Simulation summary

K2PdS2(010) (Cmc21), 5.7 Å film by AM05 (remark: doubtful: it includes the strain energy of another functional's geometry) => surface formation energy 0.36 J/m²
RbK2OsO4 (I-4m2), (100) surface, 6.3 Å film by HSE06 (remark: doubtful: it includes the strain energy of another functional's geometry) => surface formation energy 0.32 J/m²
BaAgGaGe2(100) (I-4m2), 9.2 Å film by r2SCAN => surface formation energy 0.66 J/m²
silver(II) fluoride(101) (I4/mcm), 8.6 Å film by PBEsol => surface formation energy 0.32 J/m²